{"compound": "RbKAu2", "space_group": "Amm2", "system": "(010) surface, 14.1 Å film", "method": "PBEsol", "surface energy [J/m^2]": 0.33}
{"compound": "ordered TiSbTe0.5Se0.5", "space_group": "Imm2", "method": "WC", "average DOS within approximately ±0.4 eV of the Fermi level [states/eV per atom]": 0.339}